When the recoil ejection of Hf from the surface of initially bare amorphous HfO2, then modified (O replaced by 2 Cl: 0.8 per nm²) (kick along the outward normal to the Hf atom, which has 5 Hf-O and 1 Hf-Cl bonds to the surface and lies 1.50 Å below the highest atom, 1.19 nm² cell at 0 K, one trajectory after a recoil of 18.69 eV) is calculated with r2SCAN molecular dynamics (remark: a learned potential made the glass), the polar angle of the HfClO₂ flight direction upon escape from the surface is 24 °, the lateral KE of the ejected HfClO₂ as it comes clear is 0.30 eV, the rovibrational kinetic energy of HfClO₂ as it clears the surface is 1.13 eV, the substrate kinetic energy as HfClO₂ escapes from the surface is 1.52 eV and the maximum atomic displacement in the slab as the HfClO₂ clears the surface is 0.84 angstrom.